According to r2SCAN meta-GGA, tetragonal Cr2Cu5Ga3 (P4/mmm, tetragonal) has a formation energy of -0.04 eV per atom.
At the r2SCAN+rVV10 level, monoclinic CoMn2S3 (Cc, monoclinic) shows a largest atomic moment of 4.07 μB, a magnetisation of 0.00 T and a lead of parallel spins over the best other order of -230 meV per magnetic atom.
As measured, MnNiSi (Pnma) has a saturation moment per atom of 0.837 μB (orthorhombic Co2P type, powder, Faraday method). According to r2SCAN meta-GGA, orthorhombic MnNiSi has a net magnetic moment of 1.02 μB per atom.
According to r2SCAN meta-GGA, BaAuGaSe3 (Pccn) has a net magnetic moment of 0.00 μB per atom.